First-principles data

Within transition-state theory on HSE06-D3(BJ)//r2SCAN+rVV10, the ligand transfer F* + Zn(C2H5)2 → C2H5* + ZnF(C2H5), which hands C2H5 to a top Hf atom (originally bonded to 6 F) on HfF4(100) (1.52 nm² cell) (remark: r2SCAN+rVV10 missed its lab check on barriers; a higher saddle may lie on the way; the barrier may be largely the molecule's release from another site; the products lie above the transition state) is found to have a log10 of the rate constant of crossing the barrier in s⁻¹ (from the adsorbed state, 150 °C) of 10.0, a log10 of the rate constant of crossing the barrier in s⁻¹ (from the adsorbed state, 250 °C) of 10.4 and a log10 of the rate constant of crossing the barrier in s⁻¹ (from the adsorbed state, 350 °C) of 10.6. A surface Zn atom (bonded to 3 O, and to Cl of the adsorbate; level with the adsorbate-free surface's top heavy atom; Zn-O 1.94 to 2.08 Å, Zn-adsorbate Cl 2.29 Å) beside reacted HCl (split into Cl (on Zn) and H (on O)) on adsorbate-free wurtzite-type ZnO(10-10) (coverage 0.75 per nm²) was studied in r2SCAN ΔSCF on r2SCAN+rVV10 geometries (remark: its lab check passed, but had no case like this; other products may be lower), where its core-level Zn 2p3/2 binding-energy shift (relative to the substrate's own line) equals 0.89 eV, its initial-state part of the Zn 2p3/2 shift (relative to the substrate's own line) equals 0.71 eV and its final-state (screening) part of the Zn 2p3/2 shift (relative to the substrate's own line) equals 0.18 eV. N at an interstitial site (N_i) in Aurivillius-phase strontium bismuth tantalum oxide (space group Cmc21, orthorhombic) was studied in DFT-HSE06 (remark: a lower state may be missing; an unsure finite-size correction; the host's gap is unsure; this method missed its lab check), where its transition level above valence band (+5/+3) equals 1.59 eV and its transition level below conduction band (+5/+3) equals 2.17 eV. Within r2SCAN on r2SCAN+rVV10 geometries, a free-standing (101) film of 6 cation layers cut from tetragonal (P42/nmc) HfO2 (indexed on a 3.6 × 3.6 × 5.2 Å cell, with 2 H2O taken up on each face, doped with 2 Y for Hf and 1 O vacancy per 45 Å² cell, dopants in the middle layers) (remark: not checked against measurements; the doped film is only metastable; sensitive to the arrangement of H; its sign can depend on which middle layer the dopants took) is found to have a change on doping in the vacuum-level step (face with the higher vacuum level before doping minus face with the lower vacuum level before doping) of 0.89 eV. Within r2SCAN+rVV10, the reaction O-Al(iBu)2* + H2O → O-Al(iBu)(OH)* + isobutane (co-reactant's ligand exchange; following O-H* + Al(iBu)3 → O-Al(iBu)2* + isobutane; the grafted Al is bonded to one O and one OH of the surface) on OH-terminated α-cristobalite SiO2(101) with 4.9 OH nm⁻² as single silanols (1.63 nm² cell) is found to have a zero-point correction to the activation barrier (from the adsorbed state) of -0.13 eV, a zero-point correction to the transition-state energy (relative to the separated reactants) of -0.02 eV and a zero-point correction to the reaction energy (from the separated reactants to the separated products) of 0.10 eV. An O atom (neighbours Zn at 1.88 Å (which has 3 O), Zn at 1.99 Å (4 O), In at 2.22 Å (5 O), In at 2.39 Å (6 O); 2.98 Å from the defect) at an O vacancy (charge +2; the missing O was bonded to 1 Ga and 2 Zn; nearest metals Zn at 2.1 Å, Zn at 2.3 Å, Ga at 2.9 Å, Zn at 3.1 Å and Zn at 3.2 Å) in amorphous multicomponent oxide with In, Ga and Zn cations in a mole ratio of 1:1:4 (1 eV broadening, energy scale calibrated to ZnO's measured peak) was studied in r2SCAN with a full core hole (remark: such values missed their lab check; a learned potential made the glass), where its onset of the O K-edge absorption (where the cross-section reaches 0.25 Mb) equals 531.73 eV, its centroid of the O K-edge absorption (over 528 to 548 eV) equals 538.15 eV, its peak energy of the O K-edge absorption (1st of 3 peaks) equals 533.5 eV, its peak energy of the O K-edge absorption (2nd of 3 peaks) equals 537.6 eV and its peak energy of the O K-edge absorption (3rd of 3 peaks) equals 545.2 eV. Within PBEsol ΔSCF on r2SCAN+rVV10 geometries, a surface Zr atom (bonded to 6 O and H; 1.3 Å below the adsorbate-free surface's top heavy atom) beside the adsorbed product of the step O-H* + SiH2Cl2 → O-SiH2Cl* + HCl on (-111)-oriented monoclinic ZrO2 after surface hydroxylation (4.5 × 10¹⁴ OH/cm² in bridging sites) (coverage 0.75 per nm²) (remark: its lab check passed, but had no case like this; its calibration, in a metal, may not carry over; the product may have lower forms; less sure for a transition metal in a compound) is found to have a core-level Zr 3d5/2 binding energy (from the vacuum level of the adsorbate-free surface, calibrated to one measured line) of 185.88 eV. a single Mn atom adsorbed on the Ta(110) surface at a biaxial tensile strain of 1.5% was studied in DFT-PBEsol (remark: the same calculation in r2SCAN+rVV10 missed its lab check on metal adatoms), where its adsorption energy from the free atom (negative if bound) equals -3.863 eV. Within DFT-r2SCAN, MgZnO2 (Pmc21) with Sb on 6.25% of the Zn sites (1.3×10²¹ cm⁻³) (ordered alloy, periodic array of neutral dopants, at the undoped r2SCAN lattice, site symmetry m, no spin-orbit coupling) (remark: not checked against measurements) is found to have a calculated band gap of the undoped host of 2.658 eV. A Zn atom (bonded to 4 O; 3.03 Å from the defect) at an O vacancy (charge +2; the missing O was bonded to 4 Zn; nearest metals Zn at 2.5 Å, Zn at 2.6 Å, Zn at 2.6 Å, Zn at 2.9 Å and Zn at 3.0 Å) in amorphous In-Ga-Zn oxide (In:Ga:Zn = 5:1:6) was studied in HSE06 on r2SCAN geometries (remark: such values missed their lab check; a learned potential made the glass), where its quadrupole coupling C_Q of ⁶⁷Zn equals 31.3 MHz. Within RPBE//r2SCAN+rVV10, the reaction O(surface) + 2 HBr(g) → 2 Br(surface) + H2O(g) on pristine rutile GeO2(110) after substitution of 2 Br for each of 2.8 O/nm² (1.07 nm² cell) (remark: not checked against measurements; sensitive to the slab's thickness) is found to have a mean reaction energy (from zero up to this coverage) of -0.12 eV and a mean reaction energy (from 1.9 per nm² up to this coverage) of 0.45 eV. Within DFT-r2SCAN, an isolated [100] nanowire with a diameter of 0.87 nm, made of ruthenium silicide Ru2Si (space group Pnma, orthorhombic) (24 atoms per repeat, as Ru16Si8) (remark: not checked against measurements; partly reconstructed from the ideal cut) is found to have an excess energy over the bulk crystal (0 K) of 0.978 eV/atom and an excess energy per nominal surface area (0 K) of 2.61 J/m². Within r2SCAN ΔSCF on r2SCAN+rVV10 geometries, a surface In atom (bonded to 2 P, and to N of the adsorbate; 0.7 Å below the adsorbate-free surface's top heavy atom) beside reacted NF3 (split into N (on In and P), 2 × F (on P) and F (on In)) on clean (110) surface of InP (coverage 0.68 per nm²) (remark: its lab check passed, but had no case like this; other products may be lower) is found to have a core-level In 3d5/2 binding-energy shift (relative to the substrate's own line) of 0.78 eV, an initial-state part of the In 3d5/2 shift (relative to the substrate's own line) of 0.48 eV and a final-state (screening) part of the In 3d5/2 shift (relative to the substrate's own line) of 0.30 eV. Within harmonic transition-state theory on optB88-vdW//rev-vdW-DF2, the decomposition of adsorbed Rh(hfac)(CO)2 to adsorbed Rh(CO)2 and adsorbed hexafluoroacetylacetonate on Rh(100) (hfac: hexafluoroacetylacetonate) (remark: the same calculation in rev-vdW-DF2 missed its lab check on barriers; the saddle has no imaginary mode on a rigid slab; the barrier may be too low, as DFT didn't follow the whole path) is found to have a log10 of the forward rate constant in s⁻¹ (200 °C) of 3.9, a log10 of the forward rate constant in s⁻¹ (300 °C) of 5.5, a log10 of the forward rate constant in s⁻¹ (400 °C) of 6.7, a log10 of the backward rate constant in s⁻¹ (300 °C, per site at unit coverages) of 5.5 and a log10 of the reaction probability per collision from the gas (300 °C) of 0.0. Within RPBE//rev-vdW-DF2, NiCl/Si-terminated NiSi2(111) with an Cl precoverage of 8.7 nm⁻² (1.15 nm² cell) (remark: the same calculation in rev-vdW-DF2 missed its lab check on clean surfaces; the surface itself rearranges; the layer rearranges into a higher form than its reference, and a lower one may exist) is found to have a formation energy (against Ni(s), HCl(g) and H2(g)) of 0.97 eV and a change in adsorption energy from the clean surface (positive if weaker) of 2.12 eV. Within LAK with a full core hole on r2SCAN geometries, an O atom (neighbours Ga at 1.84 Å (which has 4 O), Ga at 2.17 Å (5 O), In at 2.19 Å (7 O), In at 2.34 Å (5 O)) in amorphous In-Ga-O with In:Ga = 1:2 (defect-free, quenched sample 4, rearranged to a lower form, 1 eV broadening, energy scale calibrated to ZnO's measured peak) (remark: not checked against measurements; a learned potential made the glass) is found to have a peak cross-section of the O K-edge absorption (1st of 2 peaks) of 1.11 Mb and a peak cross-section of the O K-edge absorption (2nd of 2 peaks) of 0.76 Mb. Within r2SCAN+rVV10, a bilayer of GaSe-type Ga2SeTe (Se-Ga-Ga-Te from the bottom) on ZrSe2 with its upper layer shifted 5/6 of the cell's long diagonal from AbC CbbC stacking (sites lettered from the bottom, anions in capitals, strained to a common lattice, AbC AccA is at 1/3) (remark: not checked against measurements) is found to have an energy relative to AbC AccA stacking of 51.21 meV per unit cell, an interlayer spacing between the facing atomic planes of 3.557 Å and an electrostatic potential step (vacuum above minus below) of 430.1 mV. phosphorus vacancy near the heterointerface of pseudomorphic In0.5Ga0.5As grown on InP(001) (2.3 Å into the InP from interface 1, at a site bonded to 4 In) was studied in DFT-HSE06 (remark: one site in one model), where its net spin moment (charge state +1) equals 0.00 μB and its shortest distance across the vacancy, In-In (charge state +1) equals 3.23 Å. Within HSE06-D3(BJ)//r2SCAN+rVV10, the etch step (*Ge)2(*GeBr)GeBr + H2O(g) → (*Ge)2GeBr(OH) + *GeHBr (H2O breaking the Ge-Ge dimer bond) on bromine-passivated Ge(100)-2×1 surface with one bromine atom on each dimer atom (1.28 nm² cell) (remark: not checked against measurements) is found to have an adsorption energy before reaction (negative if bound) of -0.43 eV, a reaction energy (from the separated reactants to the product) of 1.14 eV and a reaction energy (from the separated reactants to the product, at the best site found) of 0.85 eV. Within binary-encounter-Bethe (BEB) theory on Hartree-Fock orbitals with an ωB97M-V threshold, gaseous RuHF2 (name: difluorohydridoruthenium) (remark: not checked against measurements) is found to have a total electron-impact ionization cross section at 12 eV of 0.0363 Å². An O atom (bonded to 2 In and 1 Zn; 3.52 Å from the defect) at an O vacancy holding one H (charge +1; as H on metal; the missing O was bonded to 3 In; nearest metals In at 1.9 Å, In at 2.3 Å, In at 2.6 Å, Zn at 3.3 Å and Zn at 3.3 Å) in amorphous In-Zn-O with In:Zn = 1:1 was studied in DFT-r2SCAN (remark: such values missed their lab check; a learned potential made the glass; includes a lasting rearrangement of the glass), where its quadrupole coupling C_Q of ¹⁷O equals 5.28 MHz and its field-gradient asymmetry η equals 0.33. the reaction CH3CH2OH* → CH3CH2O* + H* on Ir(111) precovered with 1.9 (MeCp) per nm² (1.61 nm² cell) was studied in r2SCAN+rVV10//rev-vdW-DF2 (remark: not checked against measurements), where its reaction energy (each species adsorbed separately) equals 0.09 eV. Within PBEsol on HSE06 geometries, Mg on Al's site next to Mg on Al's site in alpha-Al2O3 (space group R-3c) (charge -1, spin 1/2, about C1 symmetry, nucleus: O with 4 Al at 1.87 to 2.02 Å, 2.51 Å from the atom with the most spin) is found to have an isotropic ¹⁷O hyperfine coupling a of -9.16 MHz, an axial ¹⁷O hyperfine coupling b (A∥ = a + 2b) of -21.6 MHz and a net spin on the atom (in its Voronoi cell) of 0.134 electrons. Within DFT-r2SCAN, vacancy-assisted Ca migration in RuAl (ruthenium monoaluminide) (space group Pm-3m, cubic) (on Al's site, paired with a vacancy of Al, rich limits set by the pure elements or spontaneous vacancies, ignoring other compounds) (remark: this method missed its lab check; an upper bound; the vacancy wasn't relaxed in its final electronic state; diffusion in real samples may be far faster) is found to have an activation energy of diffusion with equilibrium vacancies (Ru-rich) of 5.44 eV and an activation energy of diffusion with equilibrium vacancies (Al-rich) of 6.86 eV.